First-principles data

1. C2GaKO6 (No. 148): SevenNet-0 (machine-learned potential) lowest optical phonon at the zone centre (negative if imaginary) 103.0 cm⁻¹
2. Lu2S3 (lutetium sesquisulfide) (No. 11): vdW-DF2 volume 26.0 Å³/atom
3. GePtTe (No. 31): GGA-PBEsol density of states within about 0.2 eV of the Fermi level 0.166 states/eV per atom, shear modulus (Hill average) 54.51 GPa, Young's modulus (Hill average) 141.7 GPa, Drude plasma energy (mean over directions) 2.261 eV, resistivity times mean free path, ρλ (mean over directions) 57.25 10⁻¹⁶ Ω m², Poisson's ratio (Hill average) 0.299
4. Hg2Mg2SSe3 (No. 156), -3% isotropic strain within the (10-10) plane: GGA-PBEsol energy relative to the unstrained cell 9.695 meV/atom, mean in-plane stress, positive in tension -1.901 GPa
5. intermetallic Fe2PdPt (No. 119): SevenNet-l3i5 (machine-learned potential) highest zone-centre vibration of the computed cell 218.8 cm⁻¹, energy of mixing from FePt and FePd in the I41/amd structure 26.57 meV/atom
6. GaI2InSe2 (No. 8), -1.5% isotropic strain within the (010) plane: TASK computed band gap 2.03 eV
7. zinc-blende CdTe (F-43m): AFQMC bulk modulus 47 GPa; vs experiment: bulk modulus 42.1 GPa
8. Cd2Mg2STe3 (No. 25): rVV10+SOC bulk modulus 39 GPa
9. intermetallic Ga3Al2Bi5 (No. 119): r²SCAN (remark: without LO-TO splitting) top optical phonon 301 cm-1
10. intermetallic Ti4PtCu (No. 65): r2SCAN+SOC density of states within about 0.4 eV of the Fermi level 0.754 states/eV per atom
11. MgNbSb (magnesium niobium antimonide) (No. 129): MS-B86bl volume 21.5 Å³/atom
12. RbBaSb (rubidium barium antimonide) (No. 194): r²SCAN (remark: without LO-TO splitting) top optical phonon 102 cm-1
13. RbHS (R3m), at 3 GPa: GGA-PBEsol lowest optical phonon at the zone centre (negative if imaginary) 110.8 cm⁻¹, mean electronic relative permittivity 3.274, long-wavelength refractive index (mean over directions) 1.809, birefringence (extraordinary less ordinary index) -0.074
14. Cd3SbClI2 (Pm): GGA-PBEsol (remark: without LO-TO splitting) top optical phonon 199 cm-1
15. Au2In2Se3S (Pm): rVV10 computed band gap 0.96 eV
16. intermetallic ScWV4 (No. 216): PBEsol+DMFT computed band gap 0.00 eV